RPBE on rescaled r²SCAN geometries gives I trapped at a vacancy of Sc in Al3Sc in Pm-3m (remark: not checked against measurements; the small cell strains the interstitial, raising its energy) a log10 of the vacancy-to-host-atom ratio at which half of the iodine is trapped at 100 °C of -32.7, a log10 of the vacancy-to-host-atom ratio at which half of the iodine is trapped at 400 °C of -18.6 and a log10 of the vacancy-to-host-atom ratio at which half of the iodine is trapped at 800 °C of -12.0. r2SCAN gives I trapped at a vacancy of Ti in TiN in Fm-3m (remark: not checked against measurements; the small cell strains the interstitial, raising its energy) a log10 of the vacancy-to-host-atom ratio at which half of the iodine is trapped at 100 °C of -65.1, a log10 of the vacancy-to-host-atom ratio at which half of the iodine is trapped at 400 °C of -36.2 and a log10 of the vacancy-to-host-atom ratio at which half of the iodine is trapped at 800 °C of -22.8. r²SCAN+rVV10 on rescaled r²SCAN geometries gives one I atom captured by the Al monovacancy in tetragonal copper dialuminide (CuAl2) in I4/mcm (remark: not checked against measurements; the small cell strains the interstitial, raising its energy) a log10 of the vacancy-to-host-atom ratio at which half of the iodine is trapped at 100 °C of -44.6, a log10 of the vacancy-to-host-atom ratio at which half of the iodine is trapped at 400 °C of -24.6 and a log10 of the vacancy-to-host-atom ratio at which half of the iodine is trapped at 800 °C of -15.4.